Calculated properties

formula	space group	system	method	remark	energy of substitution [eV]
orthorhombic Al3NP2	C222, orthorhombic	O at the N position, 1-in-4 replacement	PBEsol	-	-1.42
monoclinic SnGe2SiO8	C2, monoclinic	Ga at the Ge position, 1-in-4 replacement	MACE-MPA-0 (machine-learned potential)	-	1.22
tetragonal HfSiTe	P4/nmm, tetragonal	I at the Te position, 1-in-8 replacement	PBE+D3(BJ)	-	0.02
hexagonal WMoSe4	P-6m2, hexagonal	Sb at the W position, 1-in-4 replacement	rev-vdW-DF2	-	4.36
orthorhombic OsB2	Pmmn	Mn substituting for Os, 1 in 8	r²SCAN	doubtful: it includes the strain energy of another functional's geometry	-0.30
trigonal NbW2CN2	P3m1, trigonal	Ti at the Nb position, 1-in-4 replacement	PBE	-	-0.96
trigonal MoReS3Te	P3m1, trigonal	Sb at the Te position, 1-in-4 replacement	PBE+D3(BJ)	-	-0.18
trigonal LaYPd5Zn5	P3m1, trigonal	In at the Zn position (site 3 of 3), 1-in-15 replacement	PBE	doubtful: it includes the strain energy of another functional's geometry	0.45